Calculated properties

Crystal	Space group	Theory	Remark	Energy of the lowest plasmon for the best-conducting or the mean polarisation [eV]
Sc2SbTe	R-3m	r2SCAN, for the best-conducting or the mean polarisation	above a zero of ε1 at 1.06 eV that is too damped to count	16.10